Computed values

Q: What does HSE06 give for the zirconium nickel silicide ZrNiSi in P6_3mc?
A: The volume is 15.1 Å3/atom.

Q: What does r2SCAN give for C3 Ga1 N1 Si3 in Pm?
A: The εs is 10.2.

Task: estimate the HSE06 result for the vanadium boride V2B in I4/mcm.
Answer: E_f -0.68 eV per atom

Q: What does r2SCAN give for the yttrium zirconium phosphide Y2ZrP3 in I4/mmm?
A: The crystal density is 4.722 g cm⁻³, the average nearest-neighbour interatomic distance is 2.718 angstrom, the a is 3.920 angstrom, the c is 16.57 angstrom and the ⟨dNN⟩ (P site, 6-fold coordination) is 2.769 angstrom.

Task: estimate the HISS+SOC result for Pt2 S3 Se3 Ti1 in Cm (on the lattice of HfPt2S3Se3).
Answer: theoretical minimum direct energy gap 1.547 eV

Task: estimate the r²SCAN+rVV10 result for the tungsten nickel gallium carbide W4NiGaC2 in P-6m2.
Answer: volume 12.8 Å3/atom

Q: What does PBEsol give for τ-manganese aluminum (-1% uniaxial strain along [100])?
A: The density of states N(E) averaged over approximately EF ± 0.2 eV is 0.535 states/eV per atom, the mean magnitude of the group velocity on the Fermi surface is 4.699 10⁵ m/s, the near-EF spin polarization is -37.19 %, the maximum local spin moment is 2.320 μ_B, the E_strained − E_unstrained is 0.810 meV per atom and the uniaxial tensile stress (negative in compression) is -2.169 GPa.
When unstrained MnAl (τ, P4/mmm) is measured, the ordered moment is 1.94 μB (for Mn).

Q: What does r2SCAN give for Mo4Pt in R-3m?
A: The density of states N(E) averaged over approximately EF ± 0.2 eV is 0.757 states/eV per atom, the directionally averaged bare plasma frequency is 4.879 eV, the intraband plasma frequency ωp (E ∥ ab) is 4.621 eV, the directionally averaged resistivity–mean free path product is 10.46 10⁻¹⁶ Ω m², the in-plane ρλ product is 11.14 10⁻¹⁶ Ω m² and the out-of-plane (c-axis) ρλ product is 9.337 10⁻¹⁶ Ω m².